DFT results

LiAs in P21/c by the RPA on a reaction (on r2SCAN's orbitals) => RPA energy cost of As loss as the elemental solid 0.04 eV per As atom